{"compound": "CaCu3O4", "space_group": "Pm-3n, cubic", "method": "r2SCAN+U", "atomic volume [Å^3/atom]": 10.7}
{"compound": "Mg2(CH2O2N)(BO3)", "space_group": "Ama2, orthorhombic", "system": "(120) face", "method": "r2SCAN+rVV10", "remark": "may be polar", "surface energy γ [J/m2]": 0.85}
{"compound": "Cr4NiGa3", "space_group": "P-4m2", "method": "r2SCAN", "atomic volume [Å^3/atom]": 13.9}
{"compound": "C2Co3Cr6NiSi2", "space_group": "R-3m, rhombohedral", "system": "double counting: fixed, bands: r2scan, kelvin: 600", "method": "r2SCAN+DMFT at 600 K with a fixed double counting", "minimum of the magnetic-ion character at the VBM and at the CBM (DMFT, 0 if gapless or if the gap is set by a wide band) [%]": 0.00}
{"compound": "MnN", "space_group": "Pmn21, orthorhombic", "method": "PBEsol", "heat of formation [eV atom⁻¹]": -0.31}
{"compound": "AlLaO3", "space_group": "C2/c, monoclinic", "method": "r2SCAN", "calculated density [g/cm³]": 4.80, "energy relative to competing phases [meV per atom]": 49, "cohesive energy [eV atom⁻¹]": 6.78, "experiment": "AlLaO3 (rhombohedral perovskite, R-3c): density 6.51 g/cm³"}
{"compound": "MoO5Zr", "space_group": "P-1, triclinic", "method": "r2SCAN+rVV10", "calculated energy band gap [eV]": 2.15}
{"compound": "VO2", "space_group": "P4/mnc", "method": "r2SCAN+U", "shear modulus [GPa]": 65, "elastic modulus [GPa]": 172}
{"compound": "BaSe3Zr", "space_group": "C2/m, monoclinic", "system": "spin polarisation off", "method": "r2SCANh", "heat of formation [eV atom⁻¹]": -1.95}
{"compound": "L10 CoNi", "space_group": "P4/mmm, tetragonal", "method": "r2SCAN", "max. atomic moment [μB]": 2.00, "magnetization [T]": 1.41, "magnitude of the spin polarisation P at the Fermi energy [%]": 57, "energy by which FM order is favored over the best competing order [meV per magnetic atom]": 145, "experiment": "Co0.5Ni0.5 (alloy, Fm-3m): saturation moment per atom 1.14 μB; CoNi (Fm-3m): ordered moment 1.8 μB (for Co, neutron diffraction)"}
{"compound": "NiSnZr half-Heusler", "method": "the RPA on formation and cohesion (on r2SCAN's orbitals)", "remark": "from hcp Zr and white Sn", "E_f (RPA) [eV atom⁻¹]": -0.78}
{"compound": "FeP5Si3", "space_group": "P1, triclinic", "method": "r2SCAN+rVV10", "atomic volume [Å^3/atom]": 15.7}